Computed values

AgSrSeF (space group P4/nmm) by r²SCAN -> magnetic moment per atom 0.00 μ_B/atom